Calculated properties

Task: estimate the rev-vdW-DF2 result for CH₄N₂O (P4/nmm).
Answer: elastic constant C11 33.34 GPa, elastic constant C12 13.48 GPa, elastic constant C13 10.97 GPa, elastic constant C33 53.04 GPa and elastic constant C44 -0.51 GPa

Task: estimate the GGA-PBEsol result for AgCl₃ (R3̄m).
Answer: elastic constant C11 30.81 GPa, elastic constant C12 21.35 GPa, elastic constant C13 37.98 GPa, elastic constant C33 113.1 GPa and elastic constant C44 -2.04 GPa

Task: estimate the PET-MAD-S 1.6 (machine-learned potential) result for SnAuAg₄Sb₂ (P4̄m2).
Answer: elastic constant C11 101.0 GPa, elastic constant C12 69.41 GPa, elastic constant C13 68.91 GPa, elastic constant C33 109.5 GPa and elastic constant C44 -3.14 GPa

Task: estimate the HSE result for GaW₂C (R3̄m) (remark: doubtful: the cell is unstable against strain in DFT).
Answer: elastic constant C11 167.2 GPa, elastic constant C12 230.1 GPa, elastic constant C13 202.3 GPa, elastic constant C33 406.6 GPa and elastic constant C44 -187.3 GPa

Task: estimate the HSE result for nickel (Pm3̄n) (remark: doubtful: the cell is unstable against strain in DFT).
Answer: elastic constant C11 406.5 GPa, elastic constant C12 79.18 GPa and elastic constant C44 -82.20 GPa

Task: estimate the GGA-PBEsol result for In₃KAs₂Se₂ (P4̄m2) (remark: doubtful: the cell is unstable against strain in DFT).
Answer: elastic constant C11 67.66 GPa, elastic constant C12 13.17 GPa, elastic constant C13 28.67 GPa, elastic constant C33 60.86 GPa and elastic constant C44 -15.94 GPa

Q: What does r²SCAN give for neptunium monophosphide (Fm3̄m) (remark: doubtful)?
A: The elastic constant C11 is 210.9 GPa, the elastic constant C12 is 101.9 GPa and the elastic constant C44 is -14.57 GPa.

Task: estimate the SevenNet-l3i5 (machine-learned potential) result for Cu₄IrTa (F4̄3m).
Answer: elastic constant C11 279.1 GPa, elastic constant C12 155.8 GPa and elastic constant C44 -56.24 GPa

Q: What does PET-MAD-S 1.6+D3(BJ) (machine-learned potential) give for TaNa₂CsSe₄ (I4̄2m) (on the lattice of CsNa2VSe4)?
A: The elastic constant C11 is 49.48 GPa, the elastic constant C12 is 26.20 GPa, the elastic constant C13 is 15.46 GPa, the elastic constant C33 is 35.72 GPa and the elastic constant C44 is 2.53 GPa.

Q: What does GGA-PBEsol give for Ag3SO3F3 (R3) (remark: doubtful: it relaxed to a cell whose proportions differ from the given one's by over 8%)?
A: The elastic constant C11 is 28.95 GPa, the elastic constant C12 is 38.89 GPa, the elastic constant C13 is 23.71 GPa, the elastic constant C33 is 30.98 GPa and the elastic constant C44 is -2.00 GPa.

Q: What does SOGGA11 give for Zn₃Ta₂Hf (P4/mmm) (remark: doubtful: the cell is unstable against strain in DFT)?
A: The elastic constant C11 is 104.8 GPa, the elastic constant C12 is 136.2 GPa, the elastic constant C13 is 102.0 GPa, the elastic constant C33 is 195.7 GPa and the elastic constant C44 is 59.77 GPa.

Q: What does r²SCAN give for TiIr2Ga (Fm-3m) (remark: doubtful: the cell is unstable against strain in DFT)?
A: The elastic constant C11 is 1.96 GPa, the elastic constant C12 is 369.5 GPa and the elastic constant C44 is 99.70 GPa.

Task: estimate the SevenNet-l3i5 (machine-learned potential) result for InCuOTe (P4/nmm).
Answer: elastic constant C11 72.52 GPa, elastic constant C12 37.53 GPa, elastic constant C13 24.03 GPa, elastic constant C33 87.10 GPa and elastic constant C44 -20.42 GPa

Task: estimate the PET-OMAD-S (machine-learned potential) result for VYS₄ (I4₁/a).
Answer: elastic constant C11 105.8 GPa, elastic constant C12 62.01 GPa, elastic constant C13 58.08 GPa, elastic constant C33 97.12 GPa and elastic constant C44 16.74 GPa

Task: estimate the PET-OMAD-S (machine-learned potential) result for CdAsP (R3m).
Answer: elastic constant C11 77.23 GPa, elastic constant C12 50.76 GPa, elastic constant C13 34.83 GPa, elastic constant C33 24.76 GPa and elastic constant C44 1.86 GPa

Task: estimate the GAM result for double perovskite BiCuCs₂Cl₆ (Fm3̄m).
Answer: elastic constant C11 37.59 GPa, elastic constant C12 15.45 GPa, elastic constant C13 25.62 GPa, elastic constant C33 23.93 GPa and elastic constant C44 10.75 GPa

Task: estimate the PET-OMAD-S (machine-learned potential) result for InSr (R3̄m) (started as CuPt type).
Answer: elastic constant C11 34.04 GPa, elastic constant C12 14.72 GPa, elastic constant C13 17.68 GPa, elastic constant C33 63.24 GPa, elastic constant C44 19.51 GPa and relative energy vs. the R3̄m polymorph 141.8 meV atom⁻¹

Q: What does PET-OMAD-S (machine-learned potential) give for Ge₂SnSiP₄ (I4̄)?
A: The elastic constant C11 is 117.4 GPa, the elastic constant C12 is 73.61 GPa, the elastic constant C13 is 22.93 GPa, the elastic constant C33 is 50.92 GPa and the elastic constant C44 is 16.35 GPa.

Task: estimate the SevenNet-l3i5 (machine-learned potential) result for Ac₂SeTeBr₂ (P3̄m1) (remark: doubtful: the cell is unstable against strain in DFT).
Answer: elastic constant C11 59.53 GPa, elastic constant C12 95.05 GPa, elastic constant C13 24.64 GPa, elastic constant C33 40.24 GPa and elastic constant C44 15.06 GPa

Task: estimate the GGA-PBEsol result for lithium aluminum disulfide (R3̄m) (remark: doubtful: the cell is unstable against strain in DFT).
Answer: elastic constant C11 112.4 GPa, elastic constant C12 30.31 GPa, elastic constant C13 20.36 GPa, elastic constant C33 189.5 GPa and elastic constant C44 -17.62 GPa

Task: estimate the GGA-PBEsol result for TiCuInCl₆ (P312) (remark: doubtful: the cell is unstable against strain in DFT).
Answer: elastic constant C11 37.63 GPa, elastic constant C12 28.50 GPa, elastic constant C13 14.91 GPa, elastic constant C33 16.72 GPa and elastic constant C44 4.47 GPa

Task: estimate the GGA-PBEsol result for sodium selenide (Pn3̄m).
Answer: elastic constant C11 11.66 GPa, elastic constant C12 14.99 GPa and elastic constant C44 2.75 GPa

Q: What does PBEsol+D3(BJ) give for NbOs3 (Pm-3m) (remark: doubtful)?
A: The elastic constant C11 is 564.9 GPa.

Task: estimate the MACE-MPA-0 (machine-learned potential) result for AuScTe₂ (R3̄m) (on the lattice of ScInTe2).
Answer: elastic constant C11 31.15 GPa, elastic constant C12 30.06 GPa, elastic constant C13 12.06 GPa, elastic constant C33 52.25 GPa and elastic constant C44 -155.5 GPa

Task: estimate the r²SCAN result for ZnCd (Pm3̄m) (remark: doubtful: the cell is unstable against strain in DFT).
Answer: elastic constant C11 36.87 GPa, elastic constant C12 76.76 GPa and elastic constant C44 -6.22 GPa

Task: estimate the HSE result for cesium tetrabromomanganate(II) (I4/mmm) (on the lattice of Cs2MnCl4).
Answer: elastic constant C11 60.38 GPa, elastic constant C12 21.96 GPa, elastic constant C13 21.88 GPa, elastic constant C33 64.18 GPa, elastic constant C44 -2.16 GPa and maximum spin magnetic moment on a single atom 4.616 μB

Task: estimate the DFT-LDA result for RhTa (Pm3̄m) (remark: doubtful: the cell is unstable against strain in DFT).
Answer: elastic constant C11 137.8 GPa, elastic constant C12 329.5 GPa and elastic constant C44 51.03 GPa

Q: What does SevenNet-l3i5 (machine-learned potential) give for CoHf₄Zr (P4/mmm)?
A: The elastic constant C11 is 169.4 GPa, the elastic constant C12 is 104.4 GPa, the elastic constant C13 is 110.3 GPa, the elastic constant C33 is 149.4 GPa and the elastic constant C44 is -4.65 GPa.

Task: estimate the r2SCAN+D3(BJ) result for Re₂SSe₃ (P3m1) (remark: doubtful: the cell is unstable against strain in DFT).
Answer: elastic constant C11 6.34 GPa, elastic constant C12 81.58 GPa, elastic constant C13 12.85 GPa, elastic constant C33 55.92 GPa and elastic constant C44 17.82 GPa

Q: What does SevenNet-l3i5+D3(BJ) (machine-learned potential) give for Hf3SiO8 (I-42m) (remark: doubtful: the cell is unstable against strain in DFT)?
A: The elastic constant C11 is 286.9 GPa, the elastic constant C12 is 296.1 GPa, the elastic constant C13 is 142.4 GPa, the elastic constant C33 is 340.3 GPa and the elastic constant C44 is -18.37 GPa.

Q: What does MACE-MPA-0 (machine-learned potential) give for Pb₃CdSe₄ (I4̄2m)?
A: The elastic constant C11 is 38.89 GPa, the elastic constant C12 is 31.56 GPa, the elastic constant C13 is 31.15 GPa, the elastic constant C33 is 38.51 GPa and the elastic constant C44 is -3.98 GPa.

Q: What does SevenNet-0 (machine-learned potential) give for Pb2H3Br (P-3m1) (remark: doubtful: it relaxed to a cell whose proportions differ from the given one's by over 8%)?
A: The elastic constant C11 is -44.21 GPa, the elastic constant C12 is 132.8 GPa, the elastic constant C13 is 29.16 GPa, the elastic constant C33 is 51.91 GPa and the elastic constant C44 is 13.47 GPa.